Computed values

formula; space group; system; theory; remark; surface energy per unit area [J m-2]
GaPt₂La(112̄0) surface; P6₃/mmc, No. 194; 10.9 Å thick layer; r²SCAN; -; 1.21
ScHf2Zn9; C2/m; (100) surface, 4.2 Å film; SevenNet-0 (machine-learned potential); -; 1.23
TaV4Ga3; Immm; (010) surface, 10.3 Å film; PBEsol; -; 2.57
Pb₄CaS₅(010) surface; Immm, No. 71; 8.8 Å thick layer; LAK; doubtful: it includes the strain energy of another functional's geometry; 0.33
NbLi₂O₃(010) surface; C2/m, No. 12; 8.8 Å thick layer; r²SCAN; -; 1.76
Ni₃Cu₂Ge₂(0001) surface; R3̄m, No. 166; 12.3 Å thick layer; r²SCAN; -; 1.18
perovskite manganese metatitanate(100) surface; -; 10.6 Å thick layer; PBEsol+U; "not the ground state; doubtful: it includes the strain energy of another functional's geometry"; 1.39
CuZrGeAs(100) surface; P4/nmm, No. 129; 3.7 Å thick layer; r2SCAN+SOC; doubtful: it includes the strain energy of another functional's geometry; 1.35
lithium magnesium nitride(110) surface; F4̄3m, No. 216; 7.0 Å thick layer; r2SCAN+rVV10; doubtful: it includes the strain energy of another functional's geometry; 1.63
Ni₄Rh(110) surface; I4/mmm, No. 139; 7.2 Å thick layer; MACE-MPA-0 (machine-learned potential); -; 2.51
vacancy-ordered double perovskite K2TiCl6; Fm-3m; (111) surface, 5.6 Å film; r²SCAN; -; 0.08
GaAgPtMg(110) surface; F4̄3m, No. 216; 8.9 Å thick layer; HISS; doubtful: it includes the strain energy of another functional's geometry; 0.90